First-principles data

## GaN, F(N)–As(N) pair, M_tot = 0 μ_B at q = +2, M_tot = 1 μ_B at q = +1, metastable state at q = +2
HISS results
remark: one charge is never the lowest (negative U); such values missed their lab check
vertical photoionization energy (electron release from charge +1): 2.71 eV
vertical emission energy if radiative (hole capture at charge +1): 1.35 eV

## second transition state in the aqueous cleavage of the Si-O bond of Si(OH)3-OSi(NH2)3 (a cluster model of silicon oxynitride) by F⁻, 3 further explicit waters, etchant at 1 mol/L, associative path; at this point: Si-O breaks
B3LYP-D4/C-PCM results
Si-O distance (bond to the leaving group): 2.292 Å
magnitude of the imaginary frequency: 169 cm-1

## amorphous indium gallium oxide with an atomic In:Ga ratio of 2:1, O atom (bonded to 2 In and 1 Ga; 3.80 Å from the defect) at interstitial H (charge -1; as a hydroxyl; nearest metals Ga at 2.5 Å, In at 2.6 Å, In at 2.7 Å, Ga at 2.8 Å and In at 3.5 Å)
DFT (r2SCAN) results
remark: such values missed their lab check; a learned potential made the glass; it may ionize in a larger cell; metals trap two of the electrons, and in HSE06 such forms are almost never as stable as charge +1; the sign means little, as η is near 1
quadrupole coupling C_Q of ¹⁷O: -4.73 MHz
field-gradient asymmetry η: 0.94

## amorphous multicomponent oxide with In, Ga and Zn cations in a mole ratio of 1:3:6, Zn atom (bonded to 4 O; to 5 O without the defect; 2.61 Å from the defect) at an O vacancy (charge 0; the missing O was bonded to 1 Ga and 3 Zn; nearest metals Zn at 1.5 Å, Ga at 2.2 Å, Zn at 2.4 Å, Zn at 2.6 Å and Ga at 3.1 Å)
LAK on r2SCAN geometries results
remark: such values missed their lab check; a learned potential made the glass; it may ionize in a larger cell
quadrupole coupling C_Q of ⁶⁷Zn: 30.4 MHz

## α-BW
r2SCAN + Boltzmann transport results
remark: this method missed its lab check
phonon-limited resistivity at 673 K (along a): 33.9 μΩ cm
phonon-limited resistivity at 673 K (along c): 47.7 μΩ cm
phonon-limited resistivity at 673 K (averaged over directions): 37.5 μΩ cm

## 3-layer MoSe2 with AbA CaC AcA stacking, stacking written from the bottom layer up, anion sites capitalized
rev-vdW-DF2 results
remark: not checked against measurements; sensitive to the choice of valence shells
interlayer binding energy (per interface): 22.77 meV/Å²

## amorphous multicomponent oxide with In, Ga and Zn cations in a mole ratio of 3:1:1, O atom (bonded to 1 In, 1 Ga and 2 Zn; to 1 In, 1 Ga and 1 Zn without the defect; 3.51 Å from the defect) at an O vacancy (charge +2; the missing O was bonded to 4 In; nearest metals In at 2.2 Å, In at 2.4 Å, In at 2.5 Å, In at 2.8 Å and Zn at 3.3 Å)
HSE06 on r2SCAN geometries results
remark: such values missed their lab check; a learned potential made the glass; includes a lasting rearrangement of the glass
quadrupole coupling C_Q of ¹⁷O: 3.91 MHz

## bare Al(111), N atom (bonded to 2 C and Hf; one of 2 alike) of intact adsorbed Hf(NEtMe)4, coverage 0.69 per nm²
r2SCAN ΔSCF on r2SCAN+rVV10 geometries results
remark: its lab check passed, but had no case like this; the hole is probably overscreened in this small cell
core-level N 1s binding energy (from the Fermi level, calibrated to one measured line): 398.60 eV

## HfO2:La (Pca2₁, 12.5% cation-site substitution, 3.12% of O sites vacant for charge balance), epitaxially strained to the (001) plane of the polar phase at +2% biaxial strain, in its own lowest-energy orientation, single Hf28La4O62 SQS
DFT (LDA) results
remark: not checked against measurements; the polar phase is strongly distorted
energy relative to the polar Pca21 film: -13.0 meV per formula unit

## bare tetragonal SrTiO3(001), SrO-ended, ordered monolayer of the phosphonic acid C6H7O3P (R-PO(OH)2 → RPO3H* + H*, R = phenyl, H* on a surface anion), 2.2 molecules per square nanometre, with 2 in the computational cell
rev-vdW-DF2 results
remark: protons moved, so the layer isn't quite the equation's product; includes a rearrangement of the surface
mean number of bonds to the surface: 5 per molecule
mean bond length from the molecule's O to the surface's Sr: 2.61 Å

## Al3Pd2 (space group P-3m1), freestanding [0001]-oriented nanowire, 0.44 nm in diameter,, 5 atoms per unit cell, composition Al3Pd2
PBEsol on rescaled r2SCAN geometries results
remark: not checked against measurements
excess energy over the bulk crystal (0 K): 1.529 eV/atom
excess energy per nominal surface area (0 K): 1.72 J/m²

## AlH3(N(CH3)3) adsorbed on Al/Rh-terminated RhAl(110) precovered with 3.0 CH2CHCH2 per nm², 1.01 nm² cell
rev-vdW-DF2 results
remark: this method missed its lab check on clean surfaces
adsorption energy (negative if bound): -2.32 eV

## sphalerite (SZn), N(S), spin magnetic moments of 1 and 0 μB in charge states +2 and +1, respectively
HISS results
remark: it has rearranged away from the named sites; such values missed their lab check
vertical emission energy if radiative (electron capture at charge +2): 2.43 eV
vertical photoionization energy (hole release from charge +2): 1.50 eV

## bare Pt(111), Si atom (in Cl2Si; bonded to 2 Cl, and to 2 Pt of the surface) of reacted SiH2Cl2 (split into Cl2Si (on Pt) and 2 × H (on Pt)), coverage 0.94 per nm²
PBEsol ΔSCF on r2SCAN+rVV10 geometries results
remark: its lab check passed, but had no case like this; other products may be lower
core-level Si 2p3/2 binding energy (from the Fermi level, calibrated to one measured line): 100.80 eV

## H–Si(100)(2×1) with one Si–H bond per dimer atom, O atom (in NO; bonded to N) of reacted NO (inserted into a surface Si-Si bond), θ = 0.85 nm⁻²
HSE06 ΔSCF on r2SCAN+rVV10 geometries results
remark: not checked against measurements; other products may be lower; less sure, as electrons probably drifted into a level that the hole pulls down; about the mean of a spin-split line
core-level O 1s binding-energy shift (relative to O bonded to 2 H in gaseous H2O): -4.94 eV

## clean InP(001)-2×4 with heterodimers, reaction NH3(g) → NH2* + H* (dissociative adsorption; NH2 goes to the In atom and H to the P atom) at the two atoms of one dimer (bare In and bare P), lateral cell size 2.77 nm²
transition-state theory on r2SCAN+rVV10 results
remark: this method missed its lab check on barriers
log10 of the rate of crossing the barrier in s⁻¹ (from the gas at 1 Torr, per free site, 400 °C): -0.5
log10 of the rate of crossing the barrier in s⁻¹ (from the gas at 1 Torr, per free site, 550 °C): 0.2
log10 of the rate of crossing the barrier in s⁻¹ (from the gas at 1 Torr, per free site, 700 °C): 0.7
log10 of the rate constant of crossing the barrier in s⁻¹ (from the adsorbed state, 400 °C): 2.7
log10 of the rate constant of crossing the barrier in s⁻¹ (from the adsorbed state, 550 °C): 4.4
log10 of the rate constant of crossing the barrier in s⁻¹ (from the adsorbed state, 700 °C): 5.6

## single W atom adsorbed at an A-type, square-microfaceted step of Zr(0001)
DFT-PBEsol results
remark: the adatom is metastable, as it's lower once it enters or rearranges the surface
energy at the step's foot relative to the terrace: -1.285 eV

## amorphous Ga2O3, Ga atom (bonded to 5 O at 1.88 to 1.96 Å), defect-free, quenched sample 6
HSE06 on r2SCAN geometries results
remark: such values missed their lab check; a learned potential made the glass
quadrupole coupling C_Q of ⁷¹Ga: 19.8 MHz

## α-Ga2O3 (R-3c) doped with Cl on 1.04% of the O sites (6.5×10²⁰ cm⁻³), regularly spaced neutral dopants, constrained to the pristine r2SCAN cell, no SO coupling
LAK on r2SCAN geometries results
remark: the same calculation in HSE06 missed its lab check
optical effective mass (undoped host with as many electrons in rigid bands): 0.377 m_e
unscreened plasma energy (undoped host with as many electrons in rigid bands): 1.54 eV

## SF6 on clean In0.5Ga0.5As(110), molecularly adsorbed at 0.69 per nm²
rev-vdW-DF2//r2SCAN+rVV10 results
remark: the same calculation in r2SCAN+rVV10 missed its lab check; the alloy is an ordered stand-in; at best metastable, as a reacted form is lower in r2SCAN+rVV10
adsorption energy (negative if bound): -0.20 eV

## fluorine interfacial diffusion at the coincidence-lattice interface of Cu(111) against N-terminated WC-type TaN(0001), domain-matched at 4:3 surface unit cells, 30° twist, TaN carrying strains of -0.6% and -0.6%
DFT-PBEsol results
remark: the same calculation in r2SCAN missed its lab check; an idealized interface
energy of the substitutional F above the most stable state of F there: 0.00 eV
energy of the pair of substitutional F and a vacancy on Cu sites above the most stable state of F there: 0.42 eV

## AlAs (space group F-43m), S_As substitutional defect at a 30° Shockley partial with As core, Burgers vector 1/6⟨112⟩, line along ⟨110⟩, glide plane (111), core structure: glide set, with its core atoms paired along the line, one defect per 16.1 Å of line
HSE06 on r2SCAN geometries results
remark: the same calculation in r2SCAN missed its lab check in Si; includes the potential of a charged line, which depends on the cell
binding energy to the dislocation (positive if they attract, Fermi level 0.68 eV above the valence band): 0.23 eV
binding energy to the dislocation (positive if they attract, Fermi level 1.34 eV above the valence band): 1.55 eV

## manganese cluster (n = 3) on a bare GaAs(110) substrate, best structure from the search, no reaction with the substrate
DFT-PBEsol results
remark: the same calculation in r2SCAN+rVV10 missed its lab check; an atom lies within the surface; rests on an intact structure that is metastable against reacting with the surface
binding energy per atom against isolated adatoms (positive if bound): 0.36 eV
binding energy per atom against free atoms (positive if bound): 2.96 eV

## La-doped tetragonal (P42/nmc) Hf0.75Zr0.25O2 with La on 6.25% of cation sites and compensating vacancies on 1.56% of O sites, no applied stress, one SQS realization with cell contents Hf23Zr7La2O63
DFT-PBEsol results
remark: the same calculation in r2SCAN+rVV10 missed its lab check; the tetragonal cell is distorted, and is tetragonal only on average
energy relative to the polar Pca21 phase: 25.7 meV per formula unit